Calculated properties

DFT-r2SCAN run on hexagonal lanthanum heptatantalate [P-6c2] finished: magnetic moment per atom = 0.0 μB/atom
DFT-r2SCAN run on orthorhombic Cl2O8Pr2Ti3 [Pbcn] (remark: 4f moments left out) finished: magnetic moment per atom = 0.0 μB/atom
DFT-r2SCAN run on beta-NaFeO2-type lithium thioindate finished: magnetic moment per atom = 0.0 μB/atom
r²SCAN+rVV10 run on SiAsN3 [P21] finished: magnetic moment per atom = 0.0 μB/atom